At the DFT (r2SCAN) level, CdHgTe2 (space group P-4m2) shows a Debye temperature ΘD from the average sound velocity of 146.8 K. According to MACE-MPA-0 (machine-learned potential), As1 Ga5 P4 (space group Imm2, No. 44) has a Debye temperature ΘD from the average sound velocity of 376.4 K.